otherwise clean Si(001)-2×1, reaction Ge2H5* → GeH2* + GeH3* (decomposition of an adsorbed fragment; the group's GeH3 moves to a surface Si atom that is bonded to its site, and its Ge atom bonds to a surface Si atom that is bonded to its site) at neighbouring atoms of two dimers in one row (Si-Ge2H5 and Si-H), 2.36 nm² cell | r2SCAN+rVV10 | Ge-Si distance at the transition state (a bond that the reaction forms, shorter of two) 2.77 Å | Ge-Si distance at the transition state (a bond that the reaction forms, longer of two) 2.86 Å | Ge-Ge distance at the transition state (a bond that the reaction breaks) 2.62 Å | lower bound on the transition state's imaginary frequency 79 cm-1